| formula | space group | case | theory | theoretical bandgap [eV] |
|---|---|---|---|---|
| AlCo2Ta2Sb | I-42d, No. 122 | (110) surface plane, 8.2 Å slab | DFT (PBEsol) | 0.0 |